DFT results

DFT-PBEsol run on Cu in Fm-3m, (111) surface, 10.3 Å film finished: ⟨d_NN⟩ = 2.513 Å, slab thickness between the outermost nuclei = 8.199 Å, smallest interatomic separation = 2.512 Å
DFT-PBE run on alpha-PbF2(001) slab in Pnma, 11.5 Å slab finished: theoretical VBM–CBM gap = 4.34 eV; vs experimental value: bulk PbF2 (cubic, Fm-3m): band gap 5.0 eV
DFT-PBEsol run on Mn2RuPtP2 in Pmn21 finished: average volume per atom = 13.1 Å³/atom
DFT-r2SCAN run on NaMnAs in P4/nmm finished: theoretical largest eigenvalue gap in the neighborhood of the Fermi level = 0.750 eV, theoretical highest occupied to lowest unoccupied eigenvalue gap = 0.750 eV